Formula  System  Functional  Remark  Surface energy γ (mean of both faces, relative to the crystal and free O2 at 0 K) [J/m²]  Formation energy relative to monoclinic P21/c bulk and gas-phase O2 at 0 K [meV per cation]  Peroxide formation energy per added O, referenced to the clean slab and O2 (negative = exothermic) [eV]  Magnitude of the vacuum-level step across the film [eV]
free-standing (-111) slab of monoclinic (P21/c) HfO2 with 5 cation layers  44 Å² surface cell with 4 O chemisorbed on each side of the slab in a peroxide configuration  PBEsol on r²SCAN+rVV10 geometries  not checked against measurements  1.99  539.8  0.549  0.00